When the reaction N-GaMe2* + NH3 + NH3 → N-GaMe(NH2)* + CH4 + NH3 (co-reactant's ligand exchange; following N-H* + GaMe3 → N-GaMe2* + CH4; the grafted Ga is bonded to one N and one NH2 of the surface) on β-Si₃N₄(0001) with NH₂ at 6.0 × 10¹⁴ cm⁻² and NH at 6.0 × 10¹⁴ cm⁻² (1.50 nm² cell) is calculated with r²SCAN+rVV10, the lower bound on the transition state's imaginary frequency is 1101 cm-1.
When the etch step PF3(g) → F (on 1 Al) + PF2 (on 1 O) (PF3 breaking its P-F bond) on amorphous-phase Al₂O₃ with a clean, unfunctionalized surface (1.11 nm² cell) is calculated with r²SCAN+rVV10 (remark: one patch of a glass that a learned potential made; so low a frequency is only rough), the lower bound on the transition state's imaginary frequency is 171 cm-1.
When the etch step (*NH)(*O)SiF2 + HF(g) + H2O(g) → (*NH)SiF3 + *OH + H2O(g) (HF breaking the Si-O back bond, with H2O as the proton's relay; once the site has reacted with 1 HF) on Si₂N₂O (amorphous, surface groups per nm²: 1.7 NH₂, 3.4 OH, 3.4 NH) (at the Si that starts bonded to F at 1.58, F at 1.60, O at 1.62 and N at 1.68 Å, whose 1.62 Å bond breaks, 1.18 nm² cell) is calculated with r²SCAN+rVV10 (remark: one patch of a glass that a learned potential made; one site of one small amorphous model; the saddle covers only a later part of the step; the surface is metastable, as it has a lower form; so low a frequency is only rough), the lower bound on the transition state's imaginary frequency is 74 cm-1.
When the reaction N-AlCl2* + NH2 → N-AlCl(NH2)* + Cl (ligand's substitution by a radical; following N-H* + AlCl3 → N-AlCl2* + HCl; the grafted Al is bonded to one N and two NH2 of the surface) on (101̄0)-oriented AlN functionalized with a single NH₂ at every surface Al site and a single H at every surface N site (0.93 nm² cell) is calculated with r²SCAN+rVV10 (remark: so low a frequency is only rough), the lower bound on the transition state's imaginary frequency is 159 cm-1.
When the etch step (*Ge)2(*GeH)Ge• + CCl4(g) → (*Ge)2(*GeH)GeCl + CCl3(g) (the dangling bond taking Cl from CCl4) on H/Ge(100)-(2×1) with H-Ge-Ge-H dimers (1.28 nm² cell) is calculated with r²SCAN+rVV10 (remark: so low a frequency is only rough), the lower bound on the transition state's imaginary frequency is 67 cm-1.
We ran r²SCAN+rVV10 on the reaction O-Si(SiCl3)(OH)2* + H2O → O-Si(OH)3* + SiHCl3 (co-reactant's ligand exchange; following O-H* + Si2Cl6 → O-Si(SiCl3)Cl2* + HCl and then O-Si(SiCl3)Cl2* + H2O → O-Si(SiCl3)Cl(OH)* + HCl and then O-Si(SiCl3)Cl(OH)* + H2O → O-Si(SiCl3)(OH)2* + HCl; the grafted Si is bonded to one O of the surface; SiCl3 = trichlorosilyl) on (101) face of α-cristobalite (SiO₂) bearing 4.9 single silanols (≡Si–OH) per square nanometre (1.63 nm² cell) (remark: so low a frequency is only rough) and found that its lower bound on the transition state's imaginary frequency is 80 cm-1.